First-principles data

Within r²SCAN, the Ir2CaB2 (110) surface (Fddd) is found to have a work function of 4.58 eV. the 1T-niobium ditelluride (0001) surface (P-3m1) was studied in r2SCAN+rVV10, where its work function equals 4.78 eV. Within r²SCAN, the (10-11) surface of Mo2N (P63/mmc) is found to have a work function of 4.45 eV. Measurements on Mo2N (phase not stated) find a work function of 5.33 eV. the InPdSb (100) surface (F-43m) was studied in r²SCAN, where its work function equals 4.50 eV.